{"compound": "MoWS₄", "space_group": "P6̄m2, No. 187", "system": "+4.5% biaxial strain in the (0001) plane", "method": "HSE06+D3(BJ)", "calculated smallest direct gap [eV]": 1.392, "experiment": "unstrained Mo0.5W0.5S2 (alloy, P63/mmc): smallest direct gap 1.86 eV (300 K, A exciton transition energy, exciton binding not added)"}
{"compound": "K₂SICl₃Br₂", "space_group": "Fmm2, No. 42", "method": "DD-r2SCANH", "calculated smallest direct gap [eV]": 3.079}